Crystal; Symmetry; Case; Method; Remark; Result
AsP3; Cm; -; optPBE-vdW; -; "calculated maximum gap around the Fermi energy 0.205 eV; calculated E_LUMO − E_HOMO 0.205 eV"
Ga2S2Se; I41md; neutral Ga vacancy, 40-atom cell; hybrid DFT (HSE06); -; "calculated maximum gap around the Fermi energy 1.702 eV; calculated E_LUMO − E_HOMO 1.702 eV; total spin magnetic moment of the cell 1 μB; largest atomic spin magnetic moment 0.347 μB"
Cs2LiCrI6; P-3m1; -; hybrid DFT (HSE06); -; "calculated maximum gap around the Fermi energy 1.885 eV; calculated E_LUMO − E_HOMO 1.885 eV; largest atomic spin magnetic moment 3.303 μB"
rhombohedral BaSb₂B₂O₇; R32; Ge_Sb center, 1 out of 8; hybrid DFT (HSE06); doubtful; calculated maximum gap around the Fermi energy 2.002 eV
BeGaAlSe4; I-4; neutral Be vacancy, 56-atom cell; HISS; -; "calculated maximum gap around the Fermi energy 1.832 eV; calculated E_LUMO − E_HOMO 1.832 eV"
tetragonal CaBiO₂I; I4mm; -; GW (G0W0 from r²SCAN); -; "calculated maximum gap around the Fermi energy 3.360 eV; calculated E_LUMO − E_HOMO 3.360 eV"
Na2Pd3O4; Immm; Ga substituting for Pd (site 2 of 2), 1 in 12; HSE12; -; "calculated maximum gap around the Fermi energy 1.688 eV; calculated E_LUMO − E_HOMO 0.000 eV"
pyrochlore Tl₂Pt₂O₇; -; Cd_Tl center, 1 out of 8; vdW-DF-C09; -; "calculated maximum gap around the Fermi energy 0.715 eV; calculated E_LUMO − E_HOMO 0.000 eV"
rhombohedral cesium hexafluorobromate (CsBrF₆); R3̄m; -; hybrid DFT (HSE06); -; "calculated maximum gap around the Fermi energy 5.000 eV; calculated E_LUMO − E_HOMO 5.000 eV"
Ba2CaCr2O6; I4/mmm; neutral Ba vacancy, 44-atom cell; HISS; doubtful; calculated maximum gap around the Fermi energy 0.841 eV
WMoS3Se; P-3m1; As substituting for Se, 1 in 6; r²SCAN+D3(BJ); doubtful; calculated maximum gap around the Fermi energy 0.587 eV
rhombohedral K₂SrCr₂O₈ (potassium strontium chromium oxide); R3̄m; neutral V_Sr center, 52-atom supercell; DFT (PBEsol); doubtful: the cell's symmetry or starting geometry may have kept it from a lower structure; "calculated maximum gap around the Fermi energy 2.766 eV; calculated E_LUMO − E_HOMO 0.000 eV"